Simulation summary

gaseous [Nb(OEt)5]2 was studied in PBE0-D3(BJ), where its closest Nb-O separation between the central atom and its ligands equals 1.892 Å, its longest center-to-ligand Nb-O distance equals 2.162 Å, its IAO charge on the central Nb equals 1.79 e, its QTAIM atomic charge q(Nb) at the central atom equals 2.91 e and its distance between the two central atoms equals 3.470 Å.

Within PBE0-D3(BJ), gaseous Nb(CH3O)5 is found to have a closest niobium-oxygen contact between central atom and ligand of 1.883 Å, a d_max(Nb-O), central Nb to ligand O of 1.911 Å, an intrinsic atomic orbital (IAO) charge on the central Nb of 1.81 e and a partial atomic charge of the central Nb by Bader partitioning of 2.86 e.

2D NbOCl2 (monolayer, NbOI2 prototype) (at +2% biaxial strain, uniform polarization reversal at fixed lattice, at the transition state) was studied in r²SCAN+rVV10 (remark: not checked against measurements), where its shortest Nb–O bond length for 6-coordinate Nb equals 1.79 Å, its distance from 6-coordinate Nb to its farthest O neighbor equals 2.15 Å, its shortest Nb–Cl bond length for 6-coordinate Nb equals 2.44 Å and its distance from 6-coordinate Nb to its farthest Cl neighbor equals 2.54 Å.

Within ωB97X-D3(BJ), gaseous NbO(OH)3 (name: trihydroxooxoniobium) is found to have a distance from the Nb centre to the nearest ligand O atom of 1.694 Å, a longest Nb(center)–O(ligand) distance of 1.904 Å, a smallest angle subtended at niobium by two bonded oxygen atoms of 109 deg and a largest oxygen–niobium–oxygen bond angle of 110 deg.

Within r²SCAN+rVV10, 2D NbOBr2 (monolayer, NbOI2 prototype) (at +4% strain along the metal-oxygen chain axis with the other axis held, uniform polarization reversal at fixed lattice, at the transition state) (remark: not checked against measurements) is found to have a shortest Nb–O bond length for 6-coordinate Nb of 1.78 Å, a distance from 6-coordinate Nb to its farthest O neighbor of 2.25 Å, a shortest Nb–Br bond length for 6-coordinate Nb of 2.58 Å and a distance from 6-coordinate Nb to its farthest Br neighbor of 2.68 Å.